## orthorhombic cupric sulfate (Pnma, orthorhombic)
r2SCAN0 results
formation enthalpy: -1.4 eV atom⁻¹
experiment: formation enthalpy -771.4 kJ/mol (298 K)